Computed values

DFT-PBE predicts that chromium molybdenum carbide (CrMoC) [P3m1] has a V/N of 11.2 Å³ per atom.
DFT-PBEsol gives calcium copper phosphide (CaCuP) [P6_3/mmc] (+1.5% uniaxial strain parallel to [0001]) a DOS within ~0.2 eV of EF of 0.182 states/eV per atom, an E(ε) − E(0) of 1.217 meV atom⁻¹ and a σ (uniaxial, tension positive) of 1.265 GPa.
PET-MAD-S 1.6 (machine-learned potential) gives the La-Ag-Al-Ga compound La2Ag4AlGa [R-3m] a ΔHf of -0.29 eV atom⁻¹.
DFT-PBE predicts that Mn2PI [P3m1] (remark: not the ground state) has a net magnetic moment μ of 1.91 μB/atom.
EAM (force field) predicts that Ti2TaCu6Pt3 [Pmm2] (remark: doubtful: it relaxed to a cell whose proportions differ from the given one's by over 8%) has a V/N of 13.6 Å³ per atom.
WC gives HfZrS4 [P2/m] (+2% biaxial strain in the (100) plane, other dimensions held) (remark: doubtful) an average electron effective mass of 0.64 m_0.
DFT (LDA) gives indium gallium aluminum nitride (In4GaAlN6) [P3m1] (+2% uniaxial strain parallel to [11-20]) an average electron effective mass of 0.06 m_0.
DFT-PBEsol gives yttrium scandium gallium nitride (YScGaN3) [P3m1] (under biaxial strain of -1.2% in the (0001) plane) a V/N of 11.4 Å³ per atom.